{"formula": "polar Pca2₁ phase of ZrO2 with 12.5 cat.% Fe and compensating vacancies on 3.12% of O sites", "case": "stress-free, one quasi-random Zr28Fe4O62 cell", "xc": "r2SCAN+rVV10", "mean Born charge of iron [e]": 3.67, "mean Born charge of zirconium [e]": 5.36, "mean Born charge of oxygen [e]": -2.66}
{"formula": "CH3CH2CH2 adsorbed on Mo(110)", "xc": "rev-vdW-DF2", "remark": "this method missed its lab check", "ΔE_form (ref. CH4(g) and H2(g)) [eV]": 0.89}
{"formula": "gas-phase dissociative ionization e⁻ + Ir(allyl)(CO) → Ir(allyl)⁺ + CO + 2 e⁻", "xc": "r2SCAN-D4//ωB97X-D3(BJ)", "remark": "not checked against measurements", "thermochemical threshold Eth(0 K) [eV]": 9.94}
{"formula": "amorphous oxide with a metal composition of In:Ga:Zn = 5:1:6", "case": "O atom (neighbours Zn at 2.00 Å (which has 5 O), In at 2.16 Å (6 O), In at 2.20 Å (6 O), In at 2.21 Å (6 O); 3.61 Å from the defect) at an O vacancy holding one H (charge -1; as H on metal; the missing O was bonded to 4 In; nearest metals In at 1.7 Å, In at 2.2 Å, In at 2.3 Å, In at 2.6 Å and In at 3.7 Å)", "xc": "r2SCAN ΔSCF", "remark": "not checked against measurements; a learned potential made the glass; it may ionize in a larger cell; metals trap two of the electrons, and in HSE06 such forms are almost never as stable as charge +1; without the cell's charged background, about 0.2 eV higher per unit of positive charge", "O 1s core-level shift (CLS) from the mean O binding energy in the pristine film [eV]": -0.54}
{"formula": "rhodium in place of aluminum at an asymmetric 52.2° Σ75 (3 -4 0)/(2 -11 10) grain boundary in RhAl with the CsCl structure", "case": "lowest arrangement found, 3.01 antisite atoms per nm²", "xc": "LAK + Landauer transport", "remark": "the same calculation in r2SCAN missed its lab check on pure metals' clean boundaries; includes any change in the boundary's own structure", "solute-induced increase in specific grain boundary resistance [fΩ m²]": -0.63}
{"formula": "CuAu-I ordered InGaAs2", "sg": "P-4m2", "case": "In on As's site, net spin 1 μB at charge +1 and 0 μB at charge 0", "xc": "HISS", "remark": "this method missed its lab check", "(+1/0) donor level above the valence band [eV]": 0.30, "donor ionization energy (+1/0) [eV]": 0.65}
{"formula": "RuCp2 adsorbed on amorphous Si3N4 with 4.3 NH2 and 4.3 NH per nm²", "case": "coverage 0.86 per nm², intact", "xc": "RPA@PBEsol//r2SCAN+rVV10", "remark": "not checked against measurements; one small patch, and a learned potential made the glass; the surface is metastable, as it has a lower form", "energy of adsorption, negative when adsorption is favorable [eV]": -0.57}
{"formula": "amorphous SiO2 with 4.1 OH/nm²", "case": "band of the O-H stretch of hydrogen-bonded OH bonded to Si (the highest in wavenumber of 3 such; one mode per cell) at the reacting site before the step O-H* + SiMe3Cl → O-SiMe3* + HCl, 1.5 nm² cell", "xc": "rev-vdW-DF2", "remark": "one small patch, and a learned potential made the glass", "average length of the bonds undergoing the stretching vibration [Å]": 0.980}
{"formula": "hydrogenated amorphous silicon nitride (SiN:H) with 20% H (modelled as Si44N62H26)", "case": "reaction Si-N + H2S → Si-SH + H-N of one molecule with one Si-N bond, at one 1.77 Å bond picked as typical, with the attacked Si bonded to 1 H and 3 N, and the leaving N to 3 Si at angles of 106° and 126° to the bond, in the product", "xc": "r2SCAN+rVV10", "remark": "the glass is a bond-switching model; other bonds change too", "Si(attacked)–N(leaving) distance [Å]": 3.01, "distance from the molecule-derived S to the attacked Si site [Å]": 2.40, "interatomic distance between the reacting molecule's S and the migrating H [Å]": 3.46, "N···H distance (leaving atom to transferred atom) [Å]": 1.03}
{"formula": "gaseous SnEt2Cl", "case": "name: chlorodiethyltin", "xc": "ωB97M-V//ωB97X-D3(BJ)", "tin 5p content of the orbital containing the added electron in the relaxed negative ion [%]": 47, "tin 5s content of the orbital containing the added electron in the relaxed negative ion [%]": 21, "carbon 2p content of the orbital containing the added electron in the relaxed negative ion [%]": 18, "chlorine 3p content of the orbital containing the added electron in the relaxed negative ion [%]": 5, "hydrogen 1s content of the orbital containing the added electron in the relaxed negative ion [%]": 4, "root-mean-square (RMS) radius of the orbital occupied by the extra electron in the geometry-optimized anion [Å]": 2.1}
{"formula": "amorphous indium zinc oxide (1:2 In:Zn) with one O replaced by N", "case": "at an O site originally bonded to In at 2.11 Å, In at 2.13 Å, In at 2.26 Å, In at 2.32 Å, Fermi level at the conduction band minimum, against ½N2 and ½O2", "xc": "HSE06", "remark": "a learned potential made the glass; not checked against measurements, and a related check on crystals missed; a single hole may be bound too weakly; one site in one model", "energy required to form the defect in charge state 0 [eV]": 4.99}
{"formula": "MFM capacitor at V = 0 (film: Pca21 Hf0.5Zr0.5O2 (001), both electrodes: TaN (111) with Ta termination)", "case": "8 cation planes thick, ordered alloy, rock-salt TaN strained to fit the film, abrupt single-domain model, polarization counted from cubic fluorite, polarized from bottom to top, with one O moved from the film's outermost layer into the electrode at the top interface, one per 79 Å², neutral cell", "xc": "PBEsol with a finer k-mesh on r2SCAN+rVV10 geometries", "remark": "not checked against measurements; an electrode reconstructed; the vacancy moved or changed its form; the defect is spread over several sites; an unfinished lab check has two electrodes in the wrong order", "energy to transfer that O atom into the electrode [eV]": 1.44}
{"formula": "MgO", "case": "P at the O position, charge 0, spin 1/2, about D3d symmetry, nucleus: P with 6 Mg at 2.31 Å, part of the defect and with the most spin", "xc": "PBEsol on HSE06 geometries", "integrated spin magnetization in the atom's Voronoi volume [electrons]": 0.537}
{"formula": "an adlayer of SiF on Si-terminated IrSi(011) (axes b < a < c)", "case": "1.57 nm² cell", "xc": "optB88-vdW//rev-vdW-DF2", "remark": "not checked against measurements", "adlayer formation energy per adsorbate at 0.6 nm⁻², from HF(g), SiH4(g) and H2(g) [eV]": -2.09, "adlayer formation energy per adsorbate at 2.5 nm⁻², from HF(g), SiH4(g) and H2(g) [eV]": -2.37, "adlayer formation energy per adsorbate at 5.1 nm⁻², from HF(g), SiH4(g) and H2(g) [eV]": -2.30, "adlayer formation energy per adsorbate at 5.7 nm⁻², from HF(g), SiH4(g) and H2(g) [eV]": -2.18, "adlayer formation energy per adsorbate at 6.4 nm⁻², from HF(g), SiH4(g) and H2(g) [eV]": -2.06, "adlayer formation energy per adsorbate at 7.6 nm⁻², from HF(g), SiH4(g) and H2(g) [eV]": -1.88}
{"formula": "the reaction CHOH* → HCO* + H* on Cu(111)", "xc": "RPBE//rev-vdW-DF2", "remark": "not checked against measurements", "ΔrE for separately adsorbed species [eV]": -0.12}
{"formula": "Ru(PF2)(PF3)* dissociation into Ru(PF3)* and PF2* on Ru(0001)", "xc": "harmonic transition-state theory on r2SCAN+rVV10//rev-vdW-DF2", "remark": "the same calculation in rev-vdW-DF2 missed its lab check on barriers", "log10 k_fwd (s⁻¹) at 200 °C": 3.1, "log10 k_fwd (s⁻¹) at 300 °C": 4.8, "log10 k_fwd (s⁻¹) at 400 °C": 6.1}
{"formula": "amorphous InGaZnO4 (cooled at 3 K/ps)", "case": "O atom (bonded to 1 In, 1 Ga and 1 Zn; 3.23 Å from the defect) at interstitial H (charge -1; as H on metal; nearest metals In at 1.8 Å, Zn at 1.9 Å, Zn at 2.1 Å, Zn at 2.3 Å and In at 3.2 Å)", "xc": "LAK on r2SCAN geometries", "remark": "such values missed their lab check; a learned potential made the glass; usually not the lowest form at this charge; includes a lasting rearrangement of the glass", "nuclear quadrupole coupling constant C_Q of ¹⁷O [MHz]": 3.02}
{"formula": "hydrogen-terminated germanium (110) with one Ge-H bond per top-layer atom", "case": "etch step (*Ge)(*GeH)GeF2 + HF(g) + H2O(g) → (*Ge)GeF3 + *GeH2 + H2O(g) (HF breaking the Ge-Ge chain bond, with H2O as the proton's relay; once the site has reacted with 1 HF), 1.36 nm² cell", "xc": "HSE06-D3(BJ)//r2SCAN+rVV10 with a ωB97M-V cluster correction", "remark": "not checked against measurements", "total adsorption energy of the two co-adsorbed reactants (negative for exothermic adsorption) [eV]": -0.82, "E_rxn (non-interacting products minus non-interacting reactants) [eV]": 0.04, "relative energy of the adsorbed product state (separated reactants = 0) [eV]": -0.21, "desorption energy of the gas-phase product [eV]": 0.24}
{"formula": "bare Co(0001)", "case": "surface Co atom (bonded to 9 Co, and to N of the adsorbate; 0.2 Å above the adsorbate-free surface's top heavy atom) beside reacted N2O (split into N2 (on Co) and O (on Co)), coverage 1.19 per nm²", "xc": "r2SCAN on r2SCAN+rVV10 geometries", "remark": "other products may be lower", "Co Bader charge (ground state) [e]": 0.14, "Bader charge on Co in the core-hole state, including the charge of the hole [e]": 0.05, "Co local magnetic moment (spin part, ground state) [μB]": 1.56, "spin moment on the cobalt atom in the core-hole final state [μB]": 0.42}
{"formula": "AsIn", "case": "Al at the In position, neutral, 1e20 defects/cm³", "xc": "HSE06 (partly with r2SCAN force constants) + T-matrix and Boltzmann transport", "remark": "the same calculation in r2SCAN missed its lab check", "mean phonon-defect scattering rate τ⁻¹ at a frequency of 0.5 THz [ns⁻¹]": 0.041, "mean phonon-defect scattering rate τ⁻¹ at a frequency of 1 THz [ns⁻¹]": 0.96, "mean phonon-defect scattering rate τ⁻¹ at a frequency of 1.5 THz [ns⁻¹]": 10, "mean phonon-defect scattering rate τ⁻¹ at a frequency of 2 THz [ns⁻¹]": 50}
{"formula": "adsorbate-free (-111) face of monoclinic-phase HfO2", "case": "band of the symmetric C-H stretch of CH3 bonded to Si (3 modes per cell) at the reacting site after the step SiMe3(NMe2) → SiMe3* + NMe2*, 1.3 nm² cell", "xc": "PBEsol", "remark": "the product may have lower forms", "average length of the bonds undergoing the stretching vibration [Å]": 1.104}
{"formula": "additional lithium atom in the amorphous AlN matrix", "case": "Fermi level at mid-gap", "xc": "r2SCAN", "remark": "not checked against measurements; a learned potential made the glass", "thermodynamically stable charge state [e]": 1}
{"formula": "AlN(10-10) surface with each top-layer Al capped by one NH2 and each top-layer N by one H", "case": "band of the bend of NH bonded to three Al (the 4th highest in wavenumber of 4 such; one mode per cell) at the reacting site after the step N-H* + SiMe3(NMe2) → N-SiMe3* + HNMe2, 0.9 nm² cell", "xc": "rev-vdW-DF2", "remark": "not checked against measurements; the product may have lower forms", "out-of-plane IR intensity per cell [km/mol]": 64}
{"formula": "a free-standing (110) film of 4 cation layers cut from non-polar orthorhombic (Pbcn) ZrO2", "case": "indexed on a 5.0 × 5.6 × 5.2 Å cell, with 3 H2O taken up on each face per 39 Å² cell", "xc": "r2SCAN+rVV10", "remark": "not checked against measurements; the Pbcn crystal isn't quite a minimum; it may have no barrier to the lower form; only metastable", "mean cation–O bond length for 3-coordinate O at the surface [Å]": 2.13, "average q_Bader of surface O bound to 3 cations [e]": -1.33, "mean cation–O bond length for 4-coordinate O at the surface [Å]": 2.20, "average q_Bader of surface O bound to 4 cations [e]": -1.36, "⟨dM–OH⟩ for 1-coordinate surface OH [Å]": 2.01, "average Bader charge of surface OH bonded to 1 cation [e]": -0.67}
{"formula": "diamond cubic Si", "sg": "Fd-3m", "case": "Se on Si's site, charge +1, spin 1/2, about Td symmetry, nucleus: Si with 3 Si at 2.34 Å and 1 Se at 2.53 Å, with the most spin, mean of 4 alike", "xc": "HSE06", "remark": "the isotropic part lacks core polarization", "smallest-magnitude principal value of the ²⁹Si hyperfine tensor [MHz]": -9.42, "median-magnitude eigenvalue of A(²⁹Si) [MHz]": -9.42, "largest-magnitude principal component of A(²⁹Si) [MHz]": -47.0}
{"formula": "reaction Ni(CH2CHCH)* → Ni* + CH2CHCH* on Al/Ni-terminated NiAl(110)", "xc": "optB88-vdW//rev-vdW-DF2", "remark": "this method puts whole depositions too far uphill", "ΔrE for separately adsorbed species [eV]": 0.48}
{"formula": "amorphous In-Ga-Zn oxide (In:Ga:Zn = 10:1:1)", "case": "O atom (bonded to 3 In and 1 Zn; 3.08 Å from the defect) at an O vacancy (charge 0; the missing O was bonded to 3 In; nearest metals In at 1.3 Å, In at 1.9 Å, In at 2.5 Å, In at 3.6 Å and In at 3.6 Å)", "xc": "LAK on r2SCAN geometries", "remark": "such values missed their lab check; a learned potential made the glass; includes a lasting rearrangement of the glass", "nuclear quadrupole coupling constant C_Q of ¹⁷O [MHz]": 2.20}
{"formula": "amorphous oxide with a metal composition of In:Ga:Zn = 1:4:1", "case": "Ga atom (with a share of the trapped electrons; neighbours O at 1.89, 1.90 and 1.93 Å; nearest metal In at 2.61 Å; 1.55 Å from the defect) at an O vacancy (charge 0; the missing O was bonded to 1 In and 2 Ga; nearest metals In at 1.1 Å, Ga at 1.5 Å, Ga at 3.2 Å, Ga at 3.3 Å and Ga at 3.4 Å)", "xc": "HSE06 on r2SCAN geometries", "remark": "such values missed their lab check; a learned potential made the glass; includes a lasting rearrangement of the glass", "⁷¹Ga C_Q [MHz]": -12.1, "asymmetry ηQ of the quadrupole coupling tensor": 0.31}
{"formula": "interstitial H in amorphous In-Zn-O with an In/Zn atomic ratio of 5/1", "case": "174-atom sample no. 7", "xc": "r2SCAN + transition-state theory", "remark": "a learned potential made the glass; the activation energy is too high, to judge by measurements", "base-10 logarithm of the defect diffusivity in cm²/s at 100 °C in the +1 charge state": -17.2, "base-10 logarithm of the defect diffusivity in cm²/s at 200 °C in the +1 charge state": -14.1, "base-10 logarithm of the defect diffusivity in cm²/s at 300 °C in the +1 charge state": -12.1, "base-10 logarithm of the defect diffusivity in cm²/s at 400 °C in the +1 charge state": -10.7}
{"formula": "polar Pca2₁ phase of HfO2 with 3.12 cat.% Mg and compensating vacancies on 1.56% of O sites", "case": "(111) film at 0% biaxial strain, one quasi-random Hf31MgO63 cell, single domain, axis 1 the long one and 3 along the polarization as counted from fluorite", "xc": "PBEsol", "remark": "not checked against measurements", "piezoelectric stress coefficient e33 [C/m²]": -1.22, "piezoelectric stress coefficient e31 [C/m²]": -1.44, "piezoelectric stress coefficient e32 [C/m²]": -1.36, "piezoelectric stress coefficient e15 [C/m²]": -0.23, "piezoelectric stress coefficient e24 [C/m²]": 0.64}
{"formula": "4H-CSi", "sg": "P6_3mc, hexagonal", "case": "F–F complex (F_C–F_i), in its lowest form at each charge", "xc": "r2SCAN", "remark": "not checked against measurements", "lowest diagonal component of the elastic dipole tensor in its principal axes, for charge state +1 and a Fermi level at the valence band edge (positive if it swells the crystal) [eV]": 10.7, "elastic dipole P_mid (intermediate eigenvalue, positive for outward expansion of the crystal), charge +1, EF = VBM [eV]": 13.5, "P_max(q = +1, EF = E_VBM), largest eigenvalue of the elastic dipole tensor (positive = expansion) [eV]": 23.4}
{"formula": "rock-salt TiN", "sg": "Fm-3m", "case": "Zn migration by the vacancy mechanism, path: the lowest for long-range travel, on Ti's site, paired with a vacancy of Ti", "xc": "PBEsol", "remark": "not checked against measurements", "migration energy ΔEm [eV]": 3.64}